{"formula": "Ge2Si", "sg": "P21", "case": "neutral interstitial Li atom, Si-rich case, periodic cell with 24 atoms", "xc": "DFT-PBEsol", "defect formation energy [eV]": 0.46}
{"formula": "AcHLiSb", "sg": "P3m1", "case": "neutral Li self-interstitial, 32-atom simulation cell, with respect to the elemental phases", "xc": "DFT-HSE06", "remark": "doubtful: it includes the strain energy of another functional's geometry", "defect formation energy [eV]": 1.76}
{"formula": "ordered Mg0.5Zn0.5Sc", "sg": "P4mm", "case": "neutral missing Zn atom, 32-atom simulation cell, with respect to the elemental phases", "xc": "PET-OMat-S (machine-learned potential)", "defect formation energy [eV]": 1.25}
{"formula": "N2OSnTi4", "sg": "P-6m2", "case": "neutral missing Ti atom (3-fold site), 32-atom simulation cell, with respect to the elemental phases", "xc": "DFT-PBEsol", "defect formation energy [eV]": 2.23}
{"formula": "BNaO3Sr", "sg": "P21/c", "case": "neutral missing Na atom, 48-atom simulation cell, with respect to the elemental phases", "xc": "DFT-r2SCAN", "defect formation energy [eV]": 4.15}
{"formula": "Ga6SSe5", "sg": "P3m1", "case": "neutral Se self-interstitial, 36-atom simulation cell, with respect to the elemental phases", "xc": "rVV10", "defect formation energy [eV]": 1.83}
{"formula": "O9Sr2Ta5", "sg": "P4/mmm", "case": "neutral interstitial Ar atom, 32-atom simulation cell, with respect to the elemental phases", "xc": "DFT-r2SCAN", "defect formation energy [eV]": 6.66}
{"formula": "Bi2SrZn", "sg": "I4/mmm", "case": "neutral interstitial C atom, 32-atom simulation cell, with respect to the elemental phases", "xc": "PET-OMat-S (machine-learned potential)", "remark": "doubtful: it relaxed to a cell whose proportions differ from the given one's by over 8%", "defect formation energy [eV]": 3.79}
{"formula": "Ge2Si6TaTi3", "sg": "C222", "case": "neutral Si-on-Ge antisite defect, 24-atom simulation cell, with respect to the elemental phases", "xc": "optB88-vdW", "remark": "doubtful: it includes the strain energy of another functional's geometry", "defect formation energy [eV]": -0.28}
{"formula": "ordered Ge3.5Si1.5C2", "sg": "Cm", "case": "neutral missing Ge atom (site 5 of 7), 42-atom simulation cell, with respect to the elemental phases", "xc": "DFT-PBEsol", "defect formation energy [eV]": -1.28}
{"formula": "CaCuSb", "sg": "P63/mmc", "case": "neutral missing Cu atom, 24-atom simulation cell, with respect to the elemental phases", "xc": "optB88-vdW", "defect formation energy [eV]": -0.07}
{"formula": "312 MAX phase C2SnZr3", "case": "neutral missing Zr atom (6-fold site), 36-atom simulation cell, with respect to the elemental phases", "xc": "r2SCAN+SOC", "remark": "doubtful: it includes the strain energy of another functional's geometry", "defect formation energy [eV]": 7.12}
{"formula": "La2P2PdPt", "sg": "P-6m2", "case": "neutral missing P atom (next to 3 Pt), 24-atom simulation cell, with respect to the elemental phases", "xc": "DFT-r2SCAN", "defect formation energy [eV]": 3.35}
{"formula": "As3Ga5In3P5", "sg": "Pmm2", "case": "neutral missing P atom (site 1 of 5), 32-atom simulation cell, with respect to the elemental phases", "xc": "MACE-MPA-0 (machine-learned potential)", "defect formation energy [eV]": 2.23}
{"formula": "Ba2AlTaO6", "sg": "Fm-3m", "case": "neutral Ta-on-Al antisite, 40-atom cell, from the pure elements", "xc": "r2SCAN+D3(BJ)", "defect formation energy [eV]": 2.48}
{"formula": "Fe5Sn", "sg": "P-3m1", "case": "neutral Sn-on-Fe antisite defect (next to 8 Fe and 3 Sn), Sn-rich case, periodic cell with 36 atoms", "xc": "DFT (LDA)", "remark": "doubtful: it includes the strain energy of another functional's geometry", "defect formation energy [eV]": 1.45}
{"formula": "AuNi3Sb8", "sg": "R-3", "case": "neutral Sb-on-Ni antisite defect, 48-atom simulation cell, with respect to the elemental phases", "xc": "DFT-r2SCAN", "defect formation energy [eV]": 1.66}
{"formula": "ordered InAs0.2Sb0.8", "sg": "C2/m", "case": "neutral missing Sb atom (site 2 of 2), 30-atom simulation cell, with respect to the elemental phases", "xc": "PET-OMat-S (machine-learned potential)", "defect formation energy [eV]": 0.38}
{"formula": "ordered Sn0.3125Ge0.3125Si0.375", "sg": "P1", "case": "neutral Sn-on-Ge antisite defect (site 1 of 5), 32-atom simulation cell, with respect to the elemental phases", "xc": "SevenNet-l3i5+D3(BJ) (machine-learned potential)", "defect formation energy [eV]": 0.22}
{"formula": "SnGeSe2", "sg": "Cm", "case": "neutral Sn vacancy (site 2 of 4), 48-atom cell, from the pure elements", "xc": "r2SCAN+rVV10", "remark": "doubtful: it includes the strain energy of another functional's geometry", "defect formation energy [eV]": 0.81}
{"formula": "HfMo4Sc", "sg": "F-43m", "case": "neutral Hf-on-Sc antisite defect, 24-atom simulation cell, with respect to the elemental phases", "xc": "DFT-r2SCAN", "defect formation energy [eV]": -0.56}
{"formula": "InNb2Rh2Sb", "sg": "I-42d", "case": "neutral Rh-on-Sb antisite defect, 24-atom simulation cell, with respect to the elemental phases", "xc": "AM05", "remark": "doubtful: it includes the strain energy of another functional's geometry", "defect formation energy [eV]": 3.87}
{"formula": "Mo3P7Ta2W2", "sg": "P3m1", "case": "neutral Ta self-interstitial, 56-atom simulation cell, with respect to the elemental phases", "xc": "PET-OMat-S (machine-learned potential)", "defect formation energy [eV]": 6.47}
{"formula": "Al2As6Ga5Sb", "sg": "Cm", "case": "neutral Sb-on-As antisite defect (site 6 of 6), 42-atom simulation cell, with respect to the elemental phases", "xc": "DFT-HSE06", "defect formation energy [eV]": 0.57}